First-principles data

compound, space group, system, method, remark, result
CdI2-type TiTe2, -, uniaxially strained by +0.5% along [1-100], DFT (LDA), -, density of states within about 0.2 eV of the Fermi energy 0.515 states/eV per atom; mean Fermi velocity ⟨vF⟩ 3.904 10⁵ m/s; energy difference ΔE with respect to the unstrained lattice 0.163 meV atom⁻¹; applied uniaxial stress (σ > 0 for tension) 0.388 GPa
AlCuSTe, No. 9, +3% (001) biaxial strain, DFT-r2SCAN, without LO-TO splitting, highest-frequency Γ mode without LO–TO splitting 400 cm^-1
Ag4HfMg, No. 65, external pressure of 6 GPa, r2SCAN+SOC, -, volume per atom 17.1 Å^3/atom
BiInCdMg, No. 47, uniaxially strained by -2.4% along [001], vdW-DF-C09, -, volume per atom 25.0 Å^3/atom
AlMg2CuS4, No. 121, -, r2SCAN+D3(BJ)-ATM, -, effective mass of electrons 0.31 mₑ
AuTi2C MAX phase, -, -, PET-OMAD-S (machine-learned potential), -, bulk modulus B0 156 GPa
Mg2SiTe4, No. 121, -, HLE16, doubtful, hole effective mass (harmonic mean over directions) 1.533 mₑ
kesterite-type SnZnCu2S4, -, "+2.4% biaxial strain in (001), no Poisson relaxation", r2SCAN+rVV10+SOC, -, calculated Eg 0.29 eV